DFT results

Br4Cl2Rb2Te (I4/m) by PET-OMat-S (machine-learned potential) -> V/N 37.0 Å3/atom
Cd2S2SeSn (P3m1) by r2SCAN -> V/N 22.6 Å3/atom
Al2O9Sr3Zr (P-3m1) by LDA -> V/N 11.5 Å3/atom
NiPdSn4 (R-3m) by PBEsol -> V/N 21.1 Å3/atom